compound; symmetry; theory; result
MgGa6Sn2; C2/m; DFT (r2SCAN); "number of 5p electrons per tin atom in filled states 2.5; centroid of the occupied Sn 5p PDOS (EF = 0) -3.09 eV"
SiI3; R-3; r2SCAN+rVV10; "effective mass of holes in the a–b plane 2.0 m0; hole eff. mass (c direction) 2.0 m0"
BaSm2PtO5; P4/mbm; DFT (r2SCAN); "elastic constant C11 214 GPa; elastic constant C12 114 GPa; elastic constant C13 91.2 GPa; elastic constant C33 272 GPa; elastic constant C44 52.6 GPa; elastic constant C66 78.8 GPa"
RbNdTa2O7; P4/mmm; DFT (r2SCAN); "modulus of rigidity 33.2 GPa; modulus of elasticity in tension 88.4 GPa; Poisson's ratio 0.33; crystallographic density Dx 7.00 g/cm^3; hydrostatic bulk modulus 81.8 GPa; AU 12"
SrVP; P4/nmm; r2SCAN+rVV10; "σ_abs/V for a small spherical nanoparticle in water at λ = 400–700 nm 20 μm²/μm³; σ_abs/V for a small spherical nanoparticle in water at λ = 700–1350 nm 9.1 μm²/μm³"
T-type Yb2S3; -; r2SCAN+rVV10; S magnetic moment 0.07 Bohr magnetons
C15H15FN4O2S2; P-1; hybrid DFT (HSE06); "theoretical smallest direct gap 3.75 eV; theoretical Eg (with SOC) 3.71 eV"
Ti4NbN4; I4/m; DFT (r2SCAN); "shortest Ti–N distance 2.07 Å; shortest Nb–N distance 2.16 Å"
CsTl2TaO4; Imm2; DFT (r2SCAN); "effective mass of holes in the b direction 0.92 m0; hole effective mass along the a axis 3.3 m0; hole eff. mass (c direction) 5.6 m0"
Hf2NbIn; P4/mmm; DFT (r2SCAN); bulk modulus B0 115 GPa
IrO2; P42/mnm; DFT (r2SCAN); "average Bader volume of Ir 12.1 Å^3; average Bader volume of O 9.9 Å^3"
NaBi(SeO4)2; C2/m; DFT (r2SCAN); "elastic constant C11 31.8 GPa; elastic constant C12 13.2 GPa; elastic constant C13 13.6 GPa; elastic constant C22 93.4 GPa; elastic constant C23 27.0 GPa; elastic constant C33 40.0 GPa"
C20H26Cl4F2N8P4; P-1; r2SCAN+rVV10 shifted to the HSE06 gap; "n(589 nm) at 49° from the b axis 1.66; n(589 nm) at 43° from the b axis 1.79; n(589 nm) at 19° from c 1.82"
Y2HgOsO8; Cmmm; DFT (r2SCAN); "energy above the convex hull 44 meV atom⁻¹; cohesion energy 5.37 eV atom⁻¹; crystallographic density Dx 6.91 g/cm^3; SOC-corrected formation energy -2.073 eV atom⁻¹"
CeRuS3; Pnma; DFT (r2SCAN); "electron effective mass for density of states calculations 32 m0; effective density of states at the conduction band edge at 300 K 4.6e+21 cm^-3; spacing of the two lowest CBs 0.00 eV; mh* 1.8 m0; hole DOS effective mass 3.2 m0; effective valence band density of states (300 K) 1.4e+20 cm^-3"
CoPd5Te; P4/mmm; DFT (r2SCAN); bulk resistivity times mean free path along the axis where the product is largest 29.6 ×10⁻¹⁶ Ω m²